{"formula": "complex of one oxygen vacancy and added SH near the boundary between an amorphous SiO₂ film and the underlying amorphous InGaZnO₄ (atomistic model 2)", "case": "in the amorphous InGaZnO₄, 1.2 Å away from interface 1", "xc": "HISS", "remark": "one site in one model; shallow levels aren't counted; the passivant doesn't stay bonded at the defect; includes a wider rearrangement of the stack", "q for E_VBM ≤ EF ≤ E_CBM in a-InGaZnO₄ [e]": 1}